DFT results

rev-vdW-DF2 predicts that an adlayer of NO on Si-terminated tetragonal MoSi2(112) (1.24 nm² cell) (remark: not checked against measurements; the surface itself rearranges; at best metastable in rev-vdW-DF2; a forced packing, past saturation) has an average adsorption energy per adsorbate at a coverage of 10.5 nm⁻² (negative if bound) of -2.20 eV.

r2SCAN+rVV10//rev-vdW-DF2 predicts that an adlayer of NH₃ on Al-terminated γ-TiAl(110) (cell cross-section 1.37 nm^2) (remark: not checked against measurements; the slab's lower magnetic state isn't used) has an average adsorption energy per adsorbate at a coverage of 0.7 nm⁻² (negative if bound) of -0.99 eV, an average adsorption energy per adsorbate at a coverage of 2.9 nm⁻² (negative if bound) of -0.81 eV, an average adsorption energy per adsorbate at a coverage of 4.4 nm⁻² (negative if bound) of -0.67 eV and an average adsorption energy per adsorbate at a coverage of 5.8 nm⁻² (negative if bound) of -0.55 eV.

RPBE//rev-vdW-DF2 predicts that an ethylbenzene adlayer on Ru(10-15) (1.69 nm² cell, PhEt: ethylbenzene) (remark: not checked against measurements; at best metastable in rev-vdW-DF2; a forced packing, past saturation) has an average adsorption energy per adsorbate at a coverage of 3.0 nm⁻² (negative if bound) of 0.47 eV.

rev-vdW-DF2 predicts that RhAl(110) slab with Al/Rh termination and a CH₃ adsorbate layer (cell cross-section 1.01 nm^2) (remark: not checked against measurements) has an average adsorption energy per adsorbate at a coverage of 9.9 nm⁻² (negative if bound) of -1.62 eV and an average adsorption energy per adsorbate at a coverage of 10.9 nm⁻² (negative if bound) of -1.44 eV.

r2SCAN+rVV10//rev-vdW-DF2 gives AlCl-covered Rh(211) (cell cross-section 1.07 nm^2) (remark: not checked against measurements; the slab's lower magnetic state isn't used) an average adsorption energy per adsorbate at a coverage of 13.1 nm⁻² (negative if bound) of -3.74 eV.

optB88-vdW//rev-vdW-DF2 predicts that NO-covered Mo(321) (cell cross-section 1.11 nm^2) has an average adsorption energy per adsorbate at a coverage of 5.4 nm⁻² (negative if bound) of -3.67 eV, an average adsorption energy per adsorbate at a coverage of 9.0 nm⁻² (negative if bound) of -3.47 eV, an average adsorption energy per adsorbate at a coverage of 10.8 nm⁻² (negative if bound) of -3.45 eV and an average adsorption energy per adsorbate at a coverage of 16.2 nm⁻² (negative if bound) of -2.65 eV.

optB88-vdW//rev-vdW-DF2 gives CH₃-covered Ir(111) (cell cross-section 1.03 nm^2) an average adsorption energy per adsorbate at a coverage of 1.0 nm⁻² (negative if bound) of -2.19 eV, an average adsorption energy per adsorbate at a coverage of 3.9 nm⁻² (negative if bound) of -2.19 eV, an average adsorption energy per adsorbate at a coverage of 5.8 nm⁻² (negative if bound) of -2.16 eV, an average adsorption energy per adsorbate at a coverage of 7.8 nm⁻² (negative if bound) of -2.11 eV, an average adsorption energy per adsorbate at a coverage of 8.7 nm⁻² (negative if bound) of -1.99 eV and an average adsorption energy per adsorbate at a coverage of 9.7 nm⁻² (negative if bound) of -1.87 eV.

rev-vdW-DF2 gives NH₃-covered Pt(111) (cell cross-section 1.29 nm^2) an average adsorption energy per adsorbate at a coverage of 0.8 nm⁻² (negative if bound) of -1.19 eV, an average adsorption energy per adsorbate at a coverage of 3.1 nm⁻² (negative if bound) of -0.94 eV and an average adsorption energy per adsorbate at a coverage of 4.7 nm⁻² (negative if bound) of -0.73 eV.

rev-vdW-DF2 gives atomic zinc overlayer on the nickel (111) surface (cell cross-section 0.85 nm^2) (remark: not checked against measurements; lies above a mixture of thinner and denser layers in rev-vdW-DF2) an average adsorption energy per adsorbate at a coverage of 4.7 nm⁻² (negative if bound) of -1.55 eV, an average adsorption energy per adsorbate at a coverage of 7.1 nm⁻² (negative if bound) of -1.62 eV and an average adsorption energy per adsorbate at a coverage of 9.4 nm⁻² (negative if bound) of -1.63 eV.

r2SCAN+rVV10//rev-vdW-DF2 gives an adlayer of NH3 on Al-terminated RuAl(100) (1.07 nm² cell) (remark: not checked against measurements; at best metastable in rev-vdW-DF2; the program warned about an electronic state) an average adsorption energy per adsorbate at a coverage of 8.4 nm⁻² (negative if bound) of -0.56 eV.

optB88-vdW//rev-vdW-DF2 predicts that an adlayer of chd on Ru/Si-terminated CsCl-type RuSi(110) (1.7 nm² cell, chd: 1,3-cyclohexadiene) (remark: not checked against measurements; a forced packing, past saturation) has an average adsorption energy per adsorbate at a coverage of 2.9 nm⁻² (negative if bound) of -0.83 eV.

optB88-vdW//rev-vdW-DF2 predicts that the NH₃ adlayer on the Si-terminated TaSi₂(10-12) surface (cell cross-section 1.53 nm^2) (remark: not checked against measurements) has an average adsorption energy per adsorbate at a coverage of 0.7 nm⁻² (negative if bound) of -0.87 eV, an average adsorption energy per adsorbate at a coverage of 2.6 nm⁻² (negative if bound) of -0.69 eV, an average adsorption energy per adsorbate at a coverage of 3.9 nm⁻² (negative if bound) of -0.58 eV, an average adsorption energy per adsorbate at a coverage of 4.6 nm⁻² (negative if bound) of -0.52 eV and an average adsorption energy per adsorbate at a coverage of 5.2 nm⁻² (negative if bound) of -0.44 eV.